DFT results

r²SCAN predicts that a Zn atom (neighbours O at 1.91, 1.97, 1.97 and 2.07 Å; nearest metal In at 2.93 Å; 2.52 Å from the defect) at interstitial H (charge +1; as a hydroxyl; nearest metals Zn at 2.5 Å, Ga at 2.7 Å, In at 2.8 Å, Zn at 2.9 Å and Zn at 3.0 Å) in underdense amorphous InGaZnO₄ of density 5.53 g/cm³ (remark: not checked against measurements; a learned potential made the glass; without the cell's charged background, about 0.2 eV higher per unit of positive charge; with the core hole its sign may differ) has an initial-state Zn 1s binding-energy shift (relative to its element's mean in the defect-free film) of 0.41 eV and an initial-state Zn 1s binding-energy shift (relative to the same atom without the defect) of 0.43 eV.